With PBEsol, we obtain for Co2PdSn4 [R-3m] (+0.75% biaxial strain in the (0001) plane) (remark: without LO-TO splitting) a highest zone-center phonon of 210 cm-1.